First-principles data

Mg<sub>2</sub>ZnO<sub>3</sub> (P2<sub>1</sub>/m) | PBEsol+D3(BJ) | calculated widest gap near the Fermi level: 3.082 eV | calculated gap between filled and empty levels: 3.082 eV
wurtzite zinc sulphide(10-10) (P6<sub>3</sub>mc), 6.6 Å thin film | HSE06@PBE | calculated smallest direct gap: 3.579 eV; vs observed: bulk ZnS (2H, P63mc): band gap 3.91 eV (2 K, gap at Gamma)
B<sub>2</sub>CTe (R3m) | DFT (PBE) | density of states within about 0.4 eV of the Fermi level: 0.208 states/eV per atom
PtAu (P4/mmm) | DFT (PBEsol) | energy of mixing from Pt and Au in the Fm-3m structure: 84.23 meV/atom
ordered TiGe<sub>0.5</sub>Si<sub>1.5</sub> (C2) | BLYP | density of states within about 0.2 eV of the Fermi level: 0.362 states/eV per atom
GeSi2O6 (C222) | DFT (PBEsol) | electron effective mass: 0.54 electron masses
yttrium orthoaluminate (YAlO<sub>3</sub>) (Imma) | SevenNet-l3i5+D3(BJ) (machine-learned potential) | formation energy: -3.40 eV per atom; vs observed: YAlO3 (perovskite, Pnma): formation enthalpy -1813.4 kJ/mol (298 K)
VCrB4 (Immm) | DFT (PBEsol) | mean distance from Cr to its 12 nearest neighbours: 2.261 Å